Simulation summary

Lu2ScAlO6 in I4/m, no. 87 (external pressure of 4 GPa) was studied in PBE, where its computed VBM–CBM gap equals 3.6 eV.
LuYCo8C8 in P-4m2 was studied in PBE, where its V/N equals 9 Å3/atom.